Calculated properties

| compound | system | functional | remark | line energy of a shear domain wall in the Frenkel-Kontorova model [eV/nm] | tensile domain-wall energy per unit length in the FK model [eV/nm] | domain wall (DW) width (tensile type, Frenkel-Kontorova estimate) [nm] |
|---|---|---|---|---|---|---|
| a bilayer of α-In2Se3-type In2S3 (fourfold side up) on α-In2Se3-type In2S3 (fourfold side down) sliding from AbBcA BaCcB to AbBcA CbAaC stacking | at +2% biaxial strain, sites lettered from the bottom, anions in capitals | optB86b-vdW | not checked against measurements | 0.730 | 1.323 | 5.36 |